Compound	System	Functional	Distance from the central Ba to the ligand O atom [Å]	Intrinsic atomic orbital charge on the central Ba [e]	net Bader charge on the Ba center [e]
gaseous Ba(acac)2	acac: acetylacetonato	PBE0-D3(BJ)	2.534	1.89	1.71